DFT results

Compound, Case, Method, Remark, ΔE_mix vs. isostructural 2D Sn2SeS3 and 2D Hf2SeS3 [meV atom⁻¹]
HfSnSeS3, two-dimensional crystal, GGA-PBEsol, doubtful: it includes the strain energy of another functional's geometry, 69.75